DFT results

Calculations on the reaction O-[C4H12NSi]* + HfCpCl3 → O-Hf(C5H5)Cl2* + [C4H12NSi]Cl (HfCpCl3 = trichloro(cyclopentadienyl)hafnium) at a full inhibitor layer of bis(dimethylamino)dimethylsilane (bound by SiMe2(NMe2)2 + H* → SiC4H12N* + C2H7N; 2.1 per nm²) on amorphous SiO2 with 4.1 OH/nm² (1.45 nm² periodic slab model) with rev-vdW-DF2//r2SCAN+rVV10 (remark: not checked against measurements; one patch of a glass that a learned potential made; the slab has a lower form) yield a saddle-point energy relative to the isolated reactants of 1.72 eV, a ΔE‡ (from the adsorbed state) of 2.44 eV, a ΔE_rxn (separated reactants → adsorbed products) of 1.05 eV and a reaction energy including product desorption, relative to the separated reactants of 0.24 eV.

Calculations on an O atom (bonded to C) of intact adsorbed CO on amorphous InGaZnO4 with 6.9 OH per nm² (coverage 0.86 per nm²) with HSE06 ΔSCF on r2SCAN+rVV10 geometries (remark: not checked against measurements; one small patch, and a learned potential made the glass; the surface is metastable, as it has a lower form; at best metastable, as a reacted form is lower; a bond of the surface opens) yield an O 1s core-level shift (CLS) from the line of O bound to C in gas-phase CO of -6.31 eV.

Calculations on a substitutional Cd dopant in Si (charge 0, spin 1, about C3v symmetry, nucleus: Si with 4 Si at 2.31 to 2.36 Å, 2.31 Å from the atom with the most spin, mean of 3 alike) with r2SCAN on HSE06 geometries (remark: the ground state is unsure; the isotropic part lacks core polarization) yield an isotropic HFCC of ²⁹Si of 2.40 MHz and a silicon-29 dipolar hyperfine coupling constant (A∥ − A_iso)/2 of -0.70 MHz.

Calculations on CH2C(C)O* → CH2CO* + C* on Ru(10-15) with RPBE//rev-vdW-DF2 (remark: not checked against measurements) yield an energy change of the surface reaction, each species adsorbed on its own of 0.72 eV.

With one-shot HSE06 on r2SCAN+rVV10 orbitals and geometries, we obtain for an unsupported 5-cation-layer (111) slab cleaved from ferroelectric o-Hf0.5Zr0.5O2 (Pca21) (P ∥ c, alt. Hf/Zr planes, F⁻ ads. on (+) face, H⁺ ads. on (−) face, 1 each per 45 Å²) (remark: not checked against measurements; sensitive to the arrangement of H) a change in ionization potential relative to the bare film (from the bulk VBM, averaged over both surfaces) of -0.29 eV.

Calculations on a free-standing (112) slab of tetragonal (P42/nmc) ZrO2 with 7 cation layers (indices based on a 3.6 × 3.6 × 5.2 Å unit cell, bare surfaces) with LDA on r2SCAN+rVV10 geometries (remark: not checked against measurements) yield a γ_surf (mean of both faces) of 1.81 J m-2, an energy above the bulk monoclinic (P21/c) polymorph of 653.3 meV per cation, a parent-crystal ΔE vs. bulk monoclinic (P21/c) of 54.7 meV per cation and a vacuum-level difference ΔE_vac between the two sides (absolute value) of 0.00 eV.

Calculations on gaseous NbOCl3 (name: trichlorooxoniobium) with ωB97X-D3(BJ) yield a Nb–O distance of 1.669 Å, a Nb–Cl distance (center to ligand) of 2.271 Å, a Cl-Nb-Cl bond angle of 111 ° and a Cl-Nb-O bond angle of 108 °.

Calculations on Si on the Hf site neighboring an interstitial F atom in m-HfO2 (charge -1, C1 symmetry, local vibrational mode: the 3rd highest of 4) with PBEsol at r2SCAN's lattice (remark: its lab check passed, but had no case like this) yield a vibrational frequency in the harmonic approximation of 945 1/cm.

With HSE06-D3(BJ)//r2SCAN+rVV10, we obtain for the reaction [C2H3O2]* + Hf(NEtMe)4 → NEtMe* + [C2H3O2]Hf(NEtMe)3 (Hf(NEtMe)4 = tetrakis(ethylmethylamido)hafnium) at a full inhibitor layer of acetic acid (bound by AcOH + NH2* → C2H3O2* + NH3; 4.3 per nm²), less one molecule per cell, on a-Si3N4 with 4.3 NH2/nm² and 4.3 NH/nm² (1.16 nm² periodic slab model) (remark: not checked against measurements; crowded by its periodic images; from a constrained structure, not a true saddle; its edge-sharing tetrahedra may be unusually reactive; one patch of a glass that a learned potential made; the slab has a lower form) a ΔE‡ (from the adsorbed state) of 2.26 eV.

Calculations on the [010]-tilt symmetric (103) grain boundary in WSi2 (C11b structure) with r2SCAN + Landauer transport (remark: this method missed its lab check on pure metals' clean boundaries; sensitive to the cell, as the crystal has few channels) yield a specific resistance of 6.41 fΩ m², a ⟨R⟩, average electron reflection probability of 50.1 % and an area-normalized Landauer conductance of 0.07818 ×10¹⁵ S/m².

Calculations on Sn on the As site in aluminum arsenide (AlAs) (defects of charge -1, ignoring scattering from mobile carriers) with PBEsol (partly with r2SCAN force constants) + T-matrix and Boltzmann transport (remark: the same calculation in r2SCAN missed its lab check on dopants that give free carriers; the defect's scattering is probably a little low) yield a κ_lat(300 K) at a defect concentration of 1×10¹⁷ cm⁻³ of 70.4 W m⁻¹ K⁻¹, a lattice component of the thermal conductivity at 300 K with 1 × 10¹⁸ defects per cm³ of 69.2 W m⁻¹ K⁻¹, a lattice thermal conductivity at 300 K for a defect concentration of 1 × 10¹⁹ cm⁻³ of 60.7 W m⁻¹ K⁻¹, a lattice contribution to the thermal conductivity at 300 K with 1 × 10²⁰ defects per cm³ of 36.2 W m⁻¹ K⁻¹ and a 300 K lattice thermal conductivity at a defect density of 1E21 cm-3 of 15.0 W m⁻¹ K⁻¹.

With rev-vdW-DF2, we obtain for the reaction Ti(NH3)CpCl3* → Ti(HCl)(NH2)CpCl2* on N/Ti-terminated TiN(100) (remark: this method missed its lab check; probably too high; only an estimate, as no saddle converged) an activation energy (Ea) relative to the adsorbed reactant state of 2.93 eV.

Calculations on the post-reaction complex of the ligand exchange RhCl3 + AlH3 → RhHCl2 + AlH2Cl in the gas phase (S = 0) with ωB97X-D3(BJ) yield a rhodium–chlorine distance for the bond that the reaction cleaves of 3.91 Å, a Mayer bond order of the Rh–Cl bond broken in the reaction of 0.02, an aluminum–hydrogen distance for the bond that the reaction cleaves of 2.27 Å, a Mayer bond order of the Al–H bond broken in the reaction of 0.09, a Rh-H bond distance (bond that forms during the reaction) of 1.50 Å and a Mayer bond order of the Rh–H bond formed in the reaction of 0.88.

Calculations on the bimolecular surface step from Al(N(CH3)2)3* + RuCl4* to Al(N(CH3)2)3Cl* + RuCl3* on RuAl(100) terminated by Al atoms with harmonic transition-state theory on RPBE//rev-vdW-DF2 (remark: a bond is so stretched that an adsorbate may be little more than its pieces; the barrier may be too low, as DFT didn't follow the whole path; only an estimate, as no saddle converged) yield a log10 of the reverse rate constant in s⁻¹ at 300 °C, per site at unit coverages of 7.8.

With PBEsol + Boltzmann transport with electron-phonon scattering, we obtain for the Pd-In compound Pd3In (Pm-3m) (remark: the same calculation in r2SCAN missed its lab check on Hall coefficients for a constant mean free path; may not be converged) an ordinary Hall coefficient for ωcτ ≪ 1 at 295 K (RH < 0 for electrons) of 0.001 ×10⁻¹⁰ m³/C.

Calculations on the gas-phase reaction P(NHMe)3 → PH(NHMe)2 + HN=CH2 with r2SCAN-D4//PBE0-D3(BJ) (remark: not checked against measurements) yield an enthalpy of activation at 298 K (one step) of 248.1 kJ mol⁻¹.